Calculated properties

Formula	Space group	Case	Theory	Result	measured
Fe3Co2Ni	P-3m1	-	EAM (force field)	shear modulus (Hill average) 59.32 GPa; Young's modulus (Hill average) 159.2 GPa; elastic constant C11 294.2 GPa; elastic constant C12 120.9 GPa; elastic constant C13 86.90 GPa; elastic constant C33 330.0 GPa	-
orthorhombic Sr₃Ni₂O₅	#71	-	PET-OMat-S (machine-learned potential)	shear modulus (Hill average) 53.74 GPa; Young's modulus (Hill average) 134.8 GPa	-
monoclinic ScGa₂Al₃N₆	#8	-	PET-OMat-S (machine-learned potential)	shear modulus (Hill average) 90.50 GPa; Young's modulus (Hill average) 230.7 GPa; Poisson's ratio (Hill average) 0.275; longitudinal speed of sound in a polycrystal 8.368 km/s; transverse speed of sound in a polycrystal 4.664 km/s; elastic Debye temperature 682.6 K	-
wurtzite AlAs	P63mc	-	GFN1-xTB (tight binding)	shear modulus (Hill average) 27.43 GPa; Young's modulus (Hill average) 72.44 GPa; elastic constant C11 106.2 GPa; elastic constant C12 54.31 GPa; elastic constant C13 37.63 GPa; elastic constant C33 134.2 GPa	AlAs (F-43m): shear modulus 44 GPa, Young's modulus 116 GPa
CsCl-type CoSi	Pm-3m	on the lattice of CoAl	CHGNet 0.3.0 (machine-learned potential)	shear modulus (Hill average) 17.29 GPa; Young's modulus (Hill average) 49.78 GPa; elastic constant C11 146.4 GPa; elastic constant C12 131.3 GPa; elastic constant C44 29.83 GPa; Poisson's ratio (Hill average) 0.439	-
trigonal InGa₅Al₂S₈	#156	-	PET-OMAD-S+D3(BJ) (machine-learned potential)	shear modulus (Hill average) 23.21 GPa; Young's modulus (Hill average) 58.70 GPa; elastic constant C11 106.4 GPa; elastic constant C12 35.53 GPa; elastic constant C13 16.01 GPa; elastic constant C33 53.74 GPa	-
rhombohedral InGaPBi	#160	-	PET-OMat-S (machine-learned potential)	shear modulus (Hill average) 23.97 GPa; Young's modulus (Hill average) 60.83 GPa; elastic constant C11 83.08 GPa; elastic constant C12 29.23 GPa; elastic constant C13 19.82 GPa; elastic constant C33 91.13 GPa	-
hexagonal BP	#194	-	optB88-vdW	shear modulus (Hill average) 47.47 GPa; Young's modulus (Hill average) 116.5 GPa; elastic constant C11 399.1 GPa; elastic constant C12 102.8 GPa; elastic constant C13 0.01 GPa; elastic constant C33 30.80 GPa	BP (F-43m): shear modulus 136 GPa, Young's modulus 324 GPa
HfZrN	Pm	-	PET-OMat-S (machine-learned potential)	shear modulus (Hill average) 102.8 GPa; Young's modulus (Hill average) 259.6 GPa; Poisson's ratio (Hill average) 0.263; longitudinal speed of sound in a polycrystal 5.674 km/s; transverse speed of sound in a polycrystal 3.219 km/s; elastic Debye temperature 424.4 K	-
monoclinic MnCr₂Te₄	#12	-	MACE-MPA-0 (machine-learned potential)	shear modulus (Hill average) 24.41 GPa; Young's modulus (Hill average) 60.62 GPa	-
trigonal Zr₁₀AlSi₆Sn	#162	-	SevenNet-l3i5 (machine-learned potential)	shear modulus (Hill average) 43.83 GPa; Young's modulus (Hill average) 117.4 GPa; elastic constant C11 185.8 GPa; elastic constant C12 110.5 GPa; elastic constant C13 73.61 GPa; elastic constant C33 212.7 GPa	-
tetragonal SnSi₄Ge₅	#119	-	PET-OMAD-S (machine-learned potential)	shear modulus (Hill average) 36.92 GPa; Young's modulus (Hill average) 94.01 GPa; elastic constant C11 126.6 GPa; elastic constant C12 30.81 GPa; elastic constant C13 50.56 GPa; elastic constant C33 104.6 GPa	-
InGaAlAs3	P3m1	-	GFN1-xTB (tight binding)	shear modulus (Hill average) 17.58 GPa; Young's modulus (Hill average) 48.07 GPa; elastic constant C11 92.34 GPa; elastic constant C12 45.92 GPa; elastic constant C13 42.66 GPa; elastic constant C33 96.85 GPa	-
tetragonal NbP₄	#123	-	MACE-MPA-0 (machine-learned potential)	shear modulus (Hill average) 64.97 GPa; Young's modulus (Hill average) 167.2 GPa; highest zone-centre vibration of the computed cell 419.9 cm⁻¹; Poisson's ratio (Hill average) 0.287; longitudinal speed of sound in a polycrystal 7.062 km/s; transverse speed of sound in a polycrystal 3.863 km/s	-
trigonal Cd₃SSeTe	#156	-	Stillinger-Weber (force field)	shear modulus (Hill average) 27.52 GPa; Young's modulus (Hill average) 69.77 GPa; elastic constant C11 86.00 GPa; elastic constant C12 31.09 GPa; elastic constant C13 30.03 GPa; elastic constant C33 96.76 GPa	-
tetragonal TaNb₂AsO₁₀	#81	-	PET-OMat-S+D3(BJ) (machine-learned potential)	shear modulus (Hill average) 45.34 GPa; Young's modulus (Hill average) 103.9 GPa; elastic constant C11 139.4 GPa; elastic constant C12 -13.37 GPa; elastic constant C13 23.45 GPa; elastic constant C33 94.00 GPa	-
pyrite-type ZnSe₂	-	-	PET-OMAD-S (machine-learned potential)	shear modulus (Hill average) 30.73 GPa; Young's modulus (Hill average) 79.25 GPa; elastic constant C11 93.03 GPa; elastic constant C12 47.62 GPa; elastic constant C44 37.63 GPa	-
rhombohedral BaPb₃S₂Se₂	#166	-	PET-OMAD-S (machine-learned potential)	shear modulus (Hill average) 24.18 GPa; Young's modulus (Hill average) 62.12 GPa; elastic constant C11 80.04 GPa; elastic constant C12 27.47 GPa; elastic constant C13 38.39 GPa; elastic constant C33 63.99 GPa	-
tetragonal Li₂HfCoP₂	#115	-	PET-OMat-S (machine-learned potential)	shear modulus (Hill average) 29.49 GPa; Young's modulus (Hill average) 76.14 GPa; elastic constant C11 103.1 GPa; elastic constant C12 49.74 GPa; elastic constant C13 31.99 GPa; elastic constant C33 113.2 GPa	-
trigonal In₃AlAs₄	#156	-	SevenNet-l3i5+D3(BJ) (machine-learned potential)	shear modulus (Hill average) 22.62 GPa; Young's modulus (Hill average) 59.98 GPa; elastic constant C11 89.88 GPa; elastic constant C12 42.45 GPa; elastic constant C13 38.55 GPa; elastic constant C33 97.30 GPa	-
cubic Zn₃Bi₂	#224	-	PET-OMAD-S (machine-learned potential)	shear modulus (Hill average) 5.60 GPa; Young's modulus (Hill average) 16.10 GPa; elastic constant C11 50.10 GPa; elastic constant C12 39.38 GPa; elastic constant C44 5.76 GPa	-
CsCl-type AuMg	-	-	PET-OMat-S (machine-learned potential)	shear modulus (Hill average) 32.49 GPa; Young's modulus (Hill average) 85.94 GPa; elastic constant C11 104.8 GPa; elastic constant C12 68.62 GPa; elastic constant C44 48.05 GPa; Poisson's ratio (Hill average) 0.323	-
tetragonal WMo₃	#123	-	EAM (force field)	shear modulus (Hill average) 131.9 GPa; Young's modulus (Hill average) 344.4 GPa; elastic constant C11 468.7 GPa; elastic constant C12 220.5 GPa; elastic constant C13 198.4 GPa; elastic constant C33 484.5 GPa	-
Cd2SeTe	P-4m2	-	PBE	shear modulus (Hill average) 14.04 GPa; Young's modulus (Hill average) 37.71 GPa; energy relative to the P3m1 structure -5.37 meV/atom	-